Computed values

crystal  system  method  remark  result
otherwise adsorbate-free Si(001) 2×1 surface with one C atom in the subsurface directly under the adsorption site  reaction GeH3* → GeH2* + H* (decomposition of an adsorbed fragment; the group's H moves to a surface Si atom that is three or more bonds from its site, and its Ge atom bonds to a surface Si atom that is two bonds from its site) at the two atoms of one dimer (Si-GeH3 and Si-H), A = 2.36 nm² per surface cell  HSE06-D3(BJ)//r2SCAN+rVV10  r2SCAN+rVV10 missed its lab check on barriers; other bonds change too  forward activation energy 0.70 eV; activation energy of the reverse reaction 2.29 eV
otherwise Cl-passivated Si(001)-2×1 surface  reaction GaCl3(g) → GaCl2* + Cl* (dissociative adsorption) at the two atoms of one dimer (bare Si and bare Si), A = 2.36 nm² per surface cell  RPBE//r2SCAN+rVV10  r2SCAN+rVV10 missed its lab check on barriers; the saddle may be that of another motion  Ea from the adsorbed state 0.23 eV; relative energy of the transition state (zero = separated reactants) 0.15 eV; activation energy of the reverse reaction 1.40 eV
a-InGaZnO4 surface, OH coverage 6.9 nm⁻²  reaction O-H* + O-Ti(OiPr)3* → (O)2Ti(OiPr)2* + iPrOH (later ligand exchange; following O-H* + Ti(OiPr)4 → O-Ti(OiPr)3* + iPrOH; the grafted Ti is bonded to one O and one OH of the surface), A = 1.16 nm² per surface cell  HSE06-D3(BJ)//r2SCAN+rVV10  r2SCAN+rVV10 missed its lab check on barriers; a higher saddle may lie on the way; one patch of a glass that a learned potential made  forward activation energy 0.64 eV; reverse reaction barrier relative to the adsorbed product state 0.61 eV; overall energy barrier including desorption (largest rise from any state to a later one) 0.90 eV
AlAs(110) clean surface  reaction Zn (adatom) + Al (top layer) → Zn (top layer) + Al (adatom) (an adatom's exchange into the top layer), A = 1.36 nm² per surface cell  rev-vdW-DF2//r2SCAN+rVV10  not checked against measurements  forward activation energy 1.52 eV; activation energy of the reverse reaction 0.73 eV